AlRu (Pm-3m, cubic), point defect Cr_Ru by PBEsol (remark: not checked against measurements) -> formation energy relative to that of Cr's most stable site (extreme Ru-rich limit, where a native defect costs no energy) 2.03 eV, formation energy relative to that of Cr's most stable site (extreme Al-rich limit, where a native defect costs no energy) 0.00 eV, formation energy relative to that of Cr's most stable site (chemical potentials midway between their two extremes) 0.89 eV
TiSi2 (Fddd), Cr on Ti's site, with a the shortest axis and c the longest by PBEsol (remark: not checked against measurements) -> formation energy relative to that of Cr's most stable site (extreme Ti-rich limit, where a native defect costs no energy) 0.00 eV, formation energy relative to that of Cr's most stable site (extreme Si-rich limit, where a native defect costs no energy) 0.00 eV, formation energy relative to that of Cr's most stable site (chemical potentials midway between their two extremes) 0.00 eV